Calculated properties

| compound | symmetry | theory | remark | E<sub>form</sub> [eV per atom] |
|---|---|---|---|---|
| La1 Sc2 Y2 | P4/mbm | DFT (PBEsol) | - | 0.09 |
| Y3LuAs2SbBi | Pm | DFT (PBEsol) | - | -1.27 |
| La3Ag2NiGa3 | P-62m | BEEF-vdW | - | -0.47 |
| Ge2 Mo1 Pt2 Si1 | Pmc2<sub>1</sub> | mBEEF | doubtful: it includes the strain energy of another functional's geometry | -0.52 |
| Ca2 La1 Ni8 Sr1 | R3m | SevenNet-0 (machine-learned potential) | - | -0.18 |
| Ge3 Ti5 Zr1 | Amm2 | OFR2 | doubtful: it includes the strain energy of another functional's geometry | -0.60 |
| Cs1 Nb1 Te4 Tl2 | I-42m | DFT (r2SCAN) | - | -0.64 |
| stannite Cu<sub>2</sub>HgSnSe<sub>4</sub> | I-42m | optB88-vdW | - | -0.25 |
| Br1 Ca4 Cl3 F2 H2 | Fmm2 | SevenNet-0+D3(BJ) (machine-learned potential) | - | -2.46 |
| AgPtAu2Al4 | P21 | PET-OMat-S (machine-learned potential) | - | -0.46 |
| C8 Mg1 Sr3 | Cm | PET-OMat-S (machine-learned potential) | - | 0.09 |
| Ba1 O6 Pb1 Sn1 Ti1 | Pmmm | hybrid DFT (HSE06) | - | -2.34 |
| Au4 Ca1 In2 Mg1 | R-3m | PET-OMat-S (machine-learned potential) | - | -0.51 |
| Cd1 Cs1 F5 Rb2 | Immm | DFT (LDA) | doubtful: it includes the strain energy of another functional's geometry | -2.70 |
| Ge1 Si1 Sr1 Zn2 | I4mm | DFT (PBEsol) | - | -0.37 |
| In1 Ni1 O3 | Pnma | r2SCAN+rVV10 | - | -1.48 |